Calculations on orthorhombic lead pyroantimonate (Ima2, orthorhombic) (temperature: 300, mass of: Pb, mass: 137.3) with Boltzmann equation in PET-MAD, on a structure that the potential relaxed and DFT didn't, with Pb's mass set to 137.3 yield a share of the lattice thermal conductivity that is tunnelling between modes at 300 K by the Boltzmann equation in a learned potential, with one element's mass changed of 38.91 %, a share of the heat-carrying phonons' scattering that is by four-phonon collisions at 300 K by the Boltzmann equation in a learned potential, with one element's mass changed of 14.2 %, a free path beyond which half of the heat is carried at 300 K by the Boltzmann equation in a learned potential, with one element's mass changed of 1.9 nm, a lattice thermal conductivity along a at 300 K by the Boltzmann equation in a learned potential, with one element's mass changed of 1.58 W/(m K), a lattice thermal conductivity along b at 300 K by the Boltzmann equation in a learned potential, with one element's mass changed of 1.50 W/(m K) and a lattice thermal conductivity along c at 300 K by the Boltzmann equation in a learned potential, with one element's mass changed of 1.40 W/(m K).

Calculations on disilicon dinitride oxide (Cmc21, orthorhombic) with derived from first-order quasi-harmonic phonons in HSE06 (with r2SCAN's k-mesh correction) yield a thermoelastic relaxation strength at 300 K by HSE06 of 0.13 parts per thousand.

With Boltzmann equation in PET-MAD, on a structure that the potential relaxed and DFT didn't, we obtain for ordered LaGa0.5Al0.5O3 (R-3, rhombohedral) (temperature: 300) a mean lattice thermal conductivity at 300 K by the Boltzmann equation in a learned potential of 4.92 W/(m K), a lattice thermal conductivity in its best direction at 300 K by the Boltzmann equation in a learned potential of 5.59 W/(m K), a lattice thermal conductivity in its worst direction at 300 K by the Boltzmann equation in a learned potential of 4.59 W/(m K), a ratio of the best direction's lattice thermal conductivity to the worst's at 300 K by the Boltzmann equation in a learned potential of 1.22, a mean lattice thermal conductivity with one isotope of each element at 300 K by the Boltzmann equation in a learned potential of 4.93 W/(m K) and a mean width of the phonons, as a share of their frequency, at 300 K by the Boltzmann equation in a learned potential of 2.93 %.

Calculations on rock-salt barium monosulfide (Fm-3m, cubic) (temperature: 300) with r²SCAN yield a lattice thermal conductivity along c at 300 K by the Boltzmann equation in r2SCAN of 7.58 W/(m K).

Calculations on ordered MoTe1.25Se0.75 (Cm, monoclinic) with r2SCAN+rVV10 yield a magnetic moment of 0.00 μB/atom.

With r²SCAN, we obtain for alpha-LiSiON a theoretical least direct gap of 6.28 eV.

Calculations on TiVC2 (P-3m1, trigonal) (spin-orbit: if heavy) with anisotropic Eliashberg theory in r2SCAN yield a superconducting temperature by anisotropic Eliashberg theory in r2SCAN, with any correction for spin-orbit coupling of 15.7 K.

With r2SCAN+U, we obtain for BaSrCuO3 (Imm2, orthorhombic) a density of 5.88 g/cm³ and an energy above competing phases of 27 meV/atom.

Calculations on BaThO3 (Pnma) with r²SCAN yield a bulk modulus of 117 GPa.

With r2SCAN+rVV10, we obtain for lutetium monotelluride (P-6m2, hexagonal) (remark: the magnetic order is undecided) a magnetic moment of 0.40 μB/atom.

Calculations on Mg5Al6O14 (P2/m, monoclinic) with r²SCAN yield a shear modulus of 118 GPa and a Young's modulus of 292 GPa.

Calculations on the (20-1) surface of PtGaIrSiS2 (P21) with r²SCAN yield a surface energy of 1.07 J/m2.

Calculations on Pb7Mn2Si6O21 (P-1, triclinic) with r²SCAN yield a magnetic moment of 0.00 μB/atom.

With r²SCAN, we obtain for K4CdBi2 (R-3m, rhombohedral) an electronic permittivity by r2SCAN of 5.61.

Calculations on CaCl2-type platinic oxide with Meep, on r2SCAN with the gap of HSE06 yield a wire-grid extinction ratio at 365 nm of 13.6 dB and a wire-grid transmittance at 365 nm of 73 %.

With r²SCAN, we obtain for SrCdO2 (R-3m, rhombohedral) a density of 6.49 g/cm³, an energy above competing phases of 24 meV/atom and a cohesive energy of 4.22 eV/atom.

Calculations on BaSrBiInO6 (P21, monoclinic) with HSE06 yield a theoretical band gap of 1.84 eV.

With r2SCAN+rVV10, we obtain for ZnBeS2 (I-42d) (temperature: 300) a lattice thermal conductivity in its best direction at 300 K by the Boltzmann equation in r2SCAN of 22.55 W/(m K), a mean lattice thermal conductivity with one isotope of each element at 300 K by the Boltzmann equation in r2SCAN of 23.60 W/(m K), a share of the heat-carrying phonons' scattering that is by four-phonon collisions at 300 K by the Boltzmann equation in r2SCAN of 7.2 %, a free path beyond which half of the heat is carried at 300 K by the Boltzmann equation in r2SCAN of 260.2 nm, a lattice thermal conductivity along a at 300 K by the Boltzmann equation in r2SCAN of 22.55 W/(m K) and a lattice thermal conductivity along b at 300 K by the Boltzmann equation in r2SCAN of 22.55 W/(m K).

Calculations on KLiBa2Ag2Po2Te4 (Pmmn) with r2SCAN+rVV10 yield a volume of 31.6 Å³/atom.

Calculations on CdVO3 (P-1, triclinic) with r2SCAN+U yield a formation energy of -2.04 eV/atom.

Calculations on V3Si2O8 (Pc, monoclinic) with r2SCAN+U yield a magnetic moment of 0.00 μB/atom.

Calculations on YCo3O6 (Cm, monoclinic) (temperature: 300) with Boltzmann equation in PET-MAD, on a structure that the potential relaxed and DFT didn't yield a mean lattice thermal conductivity at 300 K by the Boltzmann equation in a learned potential of 33.78 W/(m K), a lattice thermal conductivity in its best direction at 300 K by the Boltzmann equation in a learned potential of 42.74 W/(m K), a lattice thermal conductivity in its worst direction at 300 K by the Boltzmann equation in a learned potential of 18.41 W/(m K), a ratio of the best direction's lattice thermal conductivity to the worst's at 300 K by the Boltzmann equation in a learned potential of 2.32, a mean lattice thermal conductivity with one isotope of each element at 300 K by the Boltzmann equation in a learned potential of 33.81 W/(m K) and a mean width of the phonons, as a share of their frequency, at 300 K by the Boltzmann equation in a learned potential of 0.44 %.

With r²SCAN, we obtain for BaMg2BiSb (Pnma, orthorhombic) a bulk modulus of 37 GPa.

With r²SCAN, we obtain for the Ta2W2B(151) surface (Cmcm, orthorhombic) a surface energy of 3.56 J/m2.